First-principles data

Q: What does CHGNet 0.3.0 (machine-learned potential) give for Dy2O2Te in I4/mmm (under biaxial strain of -0.75% in the (001) plane)?
A: The E(ε) − E(0) is 1.017 meV atom⁻¹ and the average in-plane stress (tensile positive) is -1.197 GPa.

Task: estimate the rev-vdW-DF2 result for ordered In0.5Ga0.5Se in P3m1 (uniaxial [11-20] strain of +3%).
Answer: E(ε) − E(0) 4.418 meV atom⁻¹ and stress along the uniaxial loading direction (positive for tension) 1.710 GPa